Ag5Tl3 (C2/m) by DFT (r2SCAN) (remark: doubtful: the cells may differ in a second way, such as a distortion that only some of them made, so their differences needn't come from the stated change) -> mean distance from the Tl site to its 12 nearest neighbours 3.179 Å